low-density a-InGaZnO4 model with ρ = 4.75 g·cm⁻³, O atom (bonded to 1 In, 1 Ga and 1 Zn; 3.24 Å from the defect) at interstitial H (charge -1; as a hydroxyl; nearest metals Zn at 2.4 Å, In at 2.7 Å, In at 2.8 Å, Zn at 2.9 Å and In at 2.9 Å) by r²SCAN (remark: such values missed their lab check; a learned potential made the glass; metals trap two of the electrons, and in HSE06 such forms are almost never as stable as charge +1; includes a lasting rearrangement of the glass) → quadrupole coupling C_Q of ¹⁷O 3.86 MHz, field-gradient asymmetry η 0.17